K2NpS4 [#139]
functional: r2SCAN+rVV10
in-plane (ab) electron effective mass: 3.5 m_e

PdCrO4 [#15]
functional: r2SCAN shifted to the HSE06 gap
calculated energy difference ΔE (absorption onset minus band gap): 0.06 eV
lowest photon energy with direct absorption coefficient α_dir ≥ 10 μm⁻¹: 2.57 eV
α_dir(589 nm): 0.00 per μm
ideal solar cell efficiency for a 0.5 μm thick absorber with direct absorption only: 12.0 %

AuSnSe4 [#12]
functional: r2SCAN+rVV10
Au 5d PDOS at EF (states/eV/Au atom): 0.20
Sn 5s PDOS at EF (states/eV/Sn atom): 0.029
Sn 5p PDOS at EF (states/eV/Sn atom): 0.022
Se 4p PDOS at EF (states/eV/Se atom): 0.34

NiPtO2 [#166]
functional: r2SCAN+U
worst-axis resistivity scaling figure of merit ρ0 × λ: 12.0 ×10⁻¹⁶ Ω m²
spin polarisation of the current: 31 %

BaCaNi [#11]
functional: r2SCAN+rVV10
reflectivity (450 nm): 53 %
reflectivity (550 nm): 47 %
reflectivity (633 nm): 53 %
reflectivity (650 nm): 54 %

RhCuZn2 [#139]
functional: DFT-r2SCAN
avg. Bader vol. (Rh): 17.0 Å3
avg. Bader vol. (Cu): 12.0 Å3
avg. Bader vol. (Zn): 11.3 Å3

Ti3Ga2O [#213]
functional: DFT-r2SCAN
remark: metallic, and in good metals electrons carry most of the heat
Pugh's ratio B/G: 1.55
longitudinal sound velocity vL: 6.99 km s⁻¹
shear-wave speed cs: 4.11 km s⁻¹
mean acoustic wave velocity: 4.56 km s⁻¹
Debye temp.: 574 K
minimum lattice thermal conductivity κ_min: 1.5 W/mK

AlSiSe [#166]
functional: r2SCAN+rVV10
Pugh's ratio B/G: 1.65
longitudinal sound velocity vL: 4.75 km s⁻¹
shear-wave speed cs: 2.75 km s⁻¹
mean acoustic wave velocity: 3.06 km s⁻¹
Debye temp.: 318 K
minimum lattice thermal conductivity κ_min: 0.70 W/mK

Tm5(BO3)2F9 [#15]
functional: DFT-r2SCAN
modulus of rigidity: 63.7 GPa
tensile modulus: 166 GPa
negative ratio of transverse to axial strain: 0.30
density ρ: 7.87 g cm⁻³
inverse volume compressibility: 135 GPa
AU: 0.53

CaBiF5 [#15]
functional: DFT-r2SCAN
avg. Bader vol. (Ca): 12.3 Å3
avg. Bader vol. (Bi): 18.2 Å3
avg. Bader vol. (F): 18.4 Å3

Mg3CuAg2 [#123]
functional: DFT-r2SCAN
D(EF): 0.26 per eV per atom

BaAu2Si2 [I4/mmm]
functional: DFT-r2SCAN
reflectivity (450 nm): 48 %
reflectivity (550 nm): 48 %
reflectivity (633 nm): 42 %
reflectivity (650 nm): 44 %